DFT results

Q: What does rev-vdW-DF2 give for H migration toward the Al-terminated (100) face of NiAl from below (7 H* per cell, areal density 10.6 nm⁻², weakest-binding H emerging from its minimum-energy site ≤ 2.15 Å deep to its minimum-energy surface site, other H* staying adsorbed) (remark: not checked against measurements)?
A: The overall barrier (without zero-point energy) is 0.10 eV, the zero-point correction to the barrier is -0.03 eV and the rate prefactor (300 °C) is 1.1e+13 s⁻¹.

Q: What does r2SCAN+rVV10 give for the reaction B(C2H5)2* → BC2H5* + H* + C2H4(g) (β-hydride elimination; the group's β H atom goes to a surface Ge atom that is three or more bonds from its site) at the two atoms of one dimer (Ge-B(C2H5)2 and Ge-H) on otherwise clean Ge(001)-2×1 (2.56 nm² cell) (remark: not checked against measurements; a spin crossing wasn't calculated; the saddle covers only part of the step)?
A: The overall barrier (largest rise from any state to a later one, desorption included) is 2.42 eV.